The (010) surface plane of Ba₃Ag₂Sn₂ (C2/m, #12) (9.9 Å film) was studied in HSE06, where its workfunction equals 2.58 eV.

Within r2SCAN+rVV10, Mg₃Pb₅S₈ (Amm2, #38) is found to have a computed largest eigenvalue gap in the neighborhood of the Fermi level of 1.177 eV and a computed HOMO-LUMO gap of 1.177 eV.

A neutral vacancy on the aluminum sublattice (site 3 of 4) in ordered Sc₀.₃₇₅In₀.₁₂₅Al₀.₅N (Pm, #6) (48-atom cell) was studied in r2SCAN+rVV10, where its total spin magnetic moment of the cell equals 3 μ_B and its largest single-site spin moment (m_max) equals 0.568 μ_B.

Within GGA-PBEsol, zinc replacing palladium (4-fold site) in YPd₃Al₂ (P6₃/mmc, #194) (1 in 24) is found to have a DOS within ~0.4 eV of E_F of 0.433 states/eV per atom.